crystal & system & theory & remark & result \\
\hline
V_O defect in amorphous In-Ga-Zn oxide, In/Ga/Zn = 2/3/1 & N = 174 atoms, sample 4 & HSE06 (relaxed in HSE06) + transition-state theory with r2SCAN prefactors & a learned potential made the glass; not checked against measurements; corrected for the glass's own relaxation & log10 of the defect's diffusivity in cm²/s (at 100 °C, Fermi level at the conduction band minimum, with trapping at charge 0) -17.0; log10 of the defect's diffusivity in cm²/s (at 200 °C, Fermi level at the conduction band minimum, with trapping at charge 0) -13.6; log10 of the defect's diffusivity in cm²/s (at 300 °C, Fermi level at the conduction band minimum, with trapping at charge 0) -11.3; log10 of the defect's diffusivity in cm²/s (at 400 °C, Fermi level at the conduction band minimum, with trapping at charge 0) -9.7 \\
gaseous IrMeCl3 & name: trichloro(methyl)iridium & ωB97X-D3(BJ) & - & Ir-C distance 2.009 Å; shortest Ir-Cl distance (center to ligand) 2.182 Å; longest Ir-Cl distance (center to ligand) 2.230 Å; smallest C-Ir-Cl angle 96 degrees; largest C-Ir-Cl angle 101 degrees; smallest Cl-Ir-Cl angle 103 degrees \\
a-Si3N4 with 4.3 NH2/nm² and 4.3 NH/nm² & full inhibitor layer of ethanol (bound by EtOH → C2H5O* + H*, opening a bond of the surface), surface cell area 1.16 nm², 1.7 molecules nm⁻² & r2SCAN+rVV10 & one more molecule would fit; one patch of a glass that a learned potential made; sensitive to the site; the slab has a lower form; this layer may not form & diameter of the widest opening once the most weakly held molecule is removed 8.9 Å; fraction of the surface covered by the molecules' van der Waals spheres 0.34; diameter of the widest opening 6.7 Å; mean height of the molecules' top atoms above the surface 3.8 Å \\
4H-SiC & pair made of S on the C site and N on the C site, 4H polytype, charge +1, Cs symmetry, local vibrational mode: the highest of 2, in a phonon gap & PBEsol at r2SCAN's lattice & its lab check passed, but had no case like this & harmonic wavenumber (96-site cell, one k-point) 665 cm-1 \\
F–Pt pair (neutral atoms, isolated) & lowest state found, E(AB) − E(A) − E(B) & scalar-relativistic LDA & not checked against measurements & interaction energy (0.25 Å apart) 6731.4 eV; interaction energy (0.3 Å apart) 4326.0 eV; interaction energy (0.35 Å apart) 2886.7 eV; interaction energy (0.4 Å apart) 2003.6 eV; interaction energy (0.45 Å apart) 1432.0 eV; interaction energy (0.5 Å apart) 1040.1 eV \\
gas-phase reaction Ge(nBu)Cl3 → GeCl3 + nBu & - & r2SCAN-D4//PBE0-D3(BJ) & - & bond dissociation enthalpy at 298 K 290.1 kJ/mol \\
Ne–Cd pair (neutral atoms, isolated) & lowest state found, E(AB) − E(A) − E(B) & scalar-relativistic LDA & not checked against measurements & interaction energy (3 Å apart) -0.018 eV \\
the aqueous equilibrium [MoO2(O2)(H2O)2] ⇌ [MoO2(O2)(OH)]⁻ + H2O + H⁺ & ligand, in any protonation state: peroxide & DLPNO-CCSD(T)/CBS//B3LYP-D4 plus ωB97M-V/SMD solvation with no outer waters and a literature proton hydration energy & the same calculation in ωB97M-V/SMD missed its lab check; the method's mean absolute error on like measurements is 4.4 log units & pKa at 25 °C -3.2 \\
amorphous TiO2 surface with an OH density of 4.1 nm⁻² & reaction Ru(acac)3 → Ru(acac)2* + acac* (Ru(acac)3 = tris(acetylacetonato)ruthenium), simulation cell cross-section 1.46 nm² & rev-vdW-DF2//r2SCAN+rVV10 & r2SCAN+rVV10 missed its lab check on barriers; one patch of a glass that a learned potential made & transition-state energy (relative to the separated reactants) 0.24 eV \\
an isolated pair of neutral He and V atoms & lowest electronic state found, relative to the separate atoms & scalar-relativistic ωB97M-V & not checked against measurements & interaction energy (2 Å apart) 0.358 eV; interaction energy (2.2 Å apart) 0.305 eV; interaction energy (2.4 Å apart) 0.258 eV \\
gas-phase reaction SiCl(CH3)3 + Si(NH2)4 → Si(CH3)3(NHSi(NH2)3) + HCl & second reactant: a molecular model of an amino group; surface modeled: silicon nitride & ωB97X-D3(BJ) & - & reaction entropy at 298 K and 1 bar -11.2 J/(mol K); zero-point contribution to the reaction enthalpy -10.7 kJ/mol \\
CH3-precovered (4.1 nm⁻²), Al-terminated θ-CuAl2(001) with adsorbed CuCl & cell cross-section 1.46 nm^2 & rev-vdW-DF2 & the surface itself rearranges; an adsorbed state may be short-lived; it may split as it lands & net Bader charge on the adsorbate -1.17 e; work function change on adsorption 0.10 eV; highest harmonic wavenumber of the adsorbate 282 cm-1 \\
monoclinic HfO2 & Nb on the Hf site, spin state with total moment 0 μB for defect charge +1 and 1 μB for defect charge 0 & r2SCAN & such values missed their lab check & relaxation energy (charge +1, from the geometry of charge 0) 0.84 eV; Huang Rhys factor (charge +1, from the geometry of charge 0) 14; effective phonon energy (charge +1, along the +1/0 configuration coordinate) 52 meV; relaxation energy (charge 0, from the geometry of charge +1) 0.84 eV; Huang Rhys factor (charge 0, from the geometry of charge +1) 14; effective phonon energy (charge 0, along the +1/0 configuration coordinate) 50 meV \\
He–Ga pair (neutral atoms, isolated) & for the lowest-energy unrestricted determinant found & scalar-relativistic r2SCAN & - & net number of unpaired spins (0.7 Å apart) 1; net number of unpaired spins (0.8 Å apart) 1; net number of unpaired spins (0.9 Å apart) 1; net number of unpaired spins (1 Å apart) 1; net number of unpaired spins (1.1 Å apart) 1; net number of unpaired spins (1.2 Å apart) 1 \\
surface reaction CH3NH2(a) → CH2NH2(a) + H(a) on the N termination of ε-TaN(10-11) & - & r2SCAN+rVV10//rev-vdW-DF2 & the same calculation in rev-vdW-DF2 missed its lab check & activation barrier from the adsorbed reactant 0.97 eV; energy of the transition state relative to the gas-phase reactant -1.07 eV \\
the reaction P2* → 2 P* on Si-terminated CoSi2(111) & - & optB88-vdW//rev-vdW-DF2 & the same calculation in rev-vdW-DF2 missed its lab check; the saddle has no imaginary mode on a rigid slab & activation barrier from the adsorbed reactant 0.32 eV \\
bare α-Al2O3(0001) & surface Al atom (bonded to 3 O, and to N of the adsorbate; 0.3 Å above the adsorbate-free surface's top heavy atom) beside intact adsorbed N2H4, coverage 0.73 per nm² & HSE06 ΔSCF on r2SCAN+rVV10 geometries & - & core-level Al 2p3/2 binding-energy shift (relative to the substrate's own line) -0.33 eV \\
gas-phase dissociative electron attachment e⁻ + InCl3(PMe3) → InCl2(PMe3)⁻ + Cl & - & r2SCAN-D4//ωB97X-D3(BJ) & not checked against measurements & thermochemical threshold energy at 0 K 1.57 eV \\
bare Cu(111) & reaction [C5H7O2]* + Hf(MeCp)2Me(OMe) → Me* + [C5H7O2]Hf(MeCp)2(OMe)* (Hf(MeCp)2Me(OMe) = methoxo(methyl)bis(methylcyclopentadienyl)hafnium) at a full inhibitor layer of acetylacetone (enol) (bound by Hacac → C5H7O2* + ½ H2; 2.7 per nm²), 1.48 nm² cell & rev-vdW-DF2//r2SCAN+rVV10 & not checked against measurements; from a constrained structure, not a true saddle; the true top may be higher & transition-state energy (relative to the separated reactants) 0.62 eV; activation barrier (from the adsorbed state) 1.15 eV \\
methylated amorphous SiO2 (a model of SiOCH), with 2.8 Si-CH3 and 1.4 OH per nm², carrying the product of O-H* + Ru(C6H6)(chd) → O-Ru(C6H6)(chd·H)* & reaction Ru(C6H6)(chd·H)* + H2 → RuH(C6H6)* + chd·H2, simulation cell cross-section 1.45 nm² & r2SCAN+rVV10 & not checked against measurements; one patch of a glass that a learned potential made; the slab may have a lower form & reaction energy (from the separated reactants to the adsorbed products) -0.53 eV; reaction energy (from the separated reactants to the separated products) 0.90 eV; reaction energy (from the separated reactants to the separated products, with the surface annealed) 0.66 eV; desorption energy of the gaseous product 1.43 eV \\
bare Au(111) & ordered monolayer of the thiol C12H10S (R-SH → RS* + ½ H2, R = biphenyl-4-yl), 3.92 molecules per nm², 2 per cell & rev-vdW-DF2 & not checked against measurements; without the metal adatoms that real thiolates bind; without the herringbone reconstruction & reaction energy per molecule (from the uncoated surface and the gas, negative if favourable) -1.17 eV; reaction energy per area (from the uncoated surface and the gas, negative if favourable) -4.6 eV/nm² \\
amorphous In-Ga-Zn oxide (In:Ga:Zn = 1:3:2) & O atom (bonded to 1 Ga and 3 Zn; 2.30 Å from the defect) at interstitial H (charge +1; as a hydroxyl; nearest metals Ga at 2.3 Å, Zn at 2.4 Å, Zn at 2.7 Å, Zn at 2.7 Å and Ga at 3.2 Å) & r2SCAN & not checked against measurements; a learned potential made the glass; without the cell's charged background, about 0.2 eV higher per unit of positive charge; with the core hole its sign may differ & initial-state O 1s binding-energy shift (relative to its element's mean in the defect-free film) 0.23 eV; initial-state O 1s binding-energy shift (relative to the same atom without the defect) 0.09 eV \\
the gas-phase protolysis SiBr4 + CH3OH → SiBr3OCH3 + HBr & - & PBE0-D3(BJ)//ωB97X-D3(BJ) & - & reaction enthalpy at 298 K -27.3 kJ/mol \\
O vacancy in the vicinity of the a-In3GaZn2O8/a-HfO2 interface & z = 5.5 Å into a-In3GaZn2O8 (z = 0 at interface 2), bonding neighbors: 1 Ga, 1 In, 1 Zn & HISS & one site in one model; the glass itself may hold the carrier; a nearby site is lower; a lower state of another sort isn't counted; not converged with the cell's size; a lower structure may be missing; the same calculation in HSE06 missed its lab check & transition level above valence band of amorphous In3GaZn2O8 (+2/0) 3.10 eV \\